NiB (Cmcm) by optPBE-vdW → density of states within about 0.4 eV of the Fermi level 0.342 states/eV per atom
tetragonal Au₅Ag₄ (No. 139), Ga incorporated on the Au sublattice (Ga_Au) (next to 4 Ag and 8 Au), sublattice concentration 1/15 by r²SCAN (remark: doubtful) → density of states within about 0.4 eV of the Fermi level 0.296 states/eV per atom
B11 TiCu, Sn incorporated on the Cu sublattice (Sn_Cu), sublattice concentration 1/16 by BEEF-vdW → density of states within about 0.4 eV of the Fermi level 0.586 states/eV per atom
rhombohedral ZrAuCuNi₃ (No. 160) by HLE17 (remark: doubtful: the average over energy may be far from the value at the Fermi level itself, and can even change the other way) → density of states within about 0.4 eV of the Fermi level 0.477 states/eV per atom